## amorphous SiO₂ surface with 4.1 OH groups per square nanometer, reaction O-SiMe2Cl* + H2O → O-SiMe2(OH)* + HCl (co-reactant's ligand exchange; following O-H* + SiMe2Cl2 → O-SiMe2Cl* + HCl; the grafted Si is bonded to one O of the surface), A_cell = 1.45 nm²
RPBE//r²SCAN+rVV10 results
remark: not checked against measurements; one patch of a glass that a learned potential made
reactant Ead (negative for exothermic adsorption): -0.25 eV
final-state energy with the by-product desorbed, referenced to the isolated reactants: -0.07 eV
energy of the separated products relative to the separated reactants for the best site identified: -0.12 eV
reaction energy ΔE from non-interacting reactants to adsorbed products, desorption not included: -0.17 eV
ΔE_des (gaseous product): 0.10 eV

## P diffusion along the Σ5 (310)[001] symmetric tilt grain boundary in fcc Rh
DFT-PBEsol results
remark: the same calculation in r2SCAN missed its lab check
Q along [001] (formation + migration): 1.53 eV
Q along [1-30] (formation + migration): 1.82 eV
activation energy in the easiest direction minus the bulk value: -0.98 eV
activation enthalpy of s·δ·Dgb relative to volume diffusion, lowest-energy direction: -2.74 eV